Computed values

## (101̄0)-oriented trigonal Pt₃Bi₄Te₂ surface (space group P31m), 6.1 Å film
HISS results
calculated Eg: 0.0 eV